First-principles data

We ran GGA-PBE on YAl3P3N (Cm) and found that its avg. distance from N to its 2 NNs is 1.911 angstrom and its avg. distance from P to its 2 NNs is 2.387 angstrom.